First-principles data

At the HISS level, self-trapped holes (a peroxide at charge +2) in amorphous InGaZnO4 (cooled at 3 K/ps) (mean over sites at the top of the valence band) (remark: a learned potential made the glass; not checked against measurements, and a related check on crystals missed) shows a trap depth E$_{c}$ − E$_{t}$ (0/2+) of 2.13 eV and a trap level E$_{t}$ − E$_{v}$ (0/2+) of 1.40 eV.